Simulation summary

Formula, Functional, Remark, Formation energy relative to CH₄(g) and H₂(g) [eV]
CH₃CH₂CH₂CH adsorbed on the Ru(101̄5) surface, rev-vdW-DF2, this method missed its lab check, 1.94